Task: estimate the r²SCAN+rVV10 result for the reaction SiH2Br2(g) → SiH2Br* + Br* (dissociative adsorption) at the two atoms of one dimer (bare Ge and bare Ge) on otherwise H-covered Ge(001) with a (2×1) reconstruction (2.56 nm² cell).
Answer: d(Si–Ge) at the TS (bond formed) 2.83 Å, d(Br–Ge) at the TS (bond formed) 2.62 Å, transition-state interatomic distance of the Si–Br bond broken in the reaction 2.36 Å and ν_i(TS), lower bound 46 cm⁻¹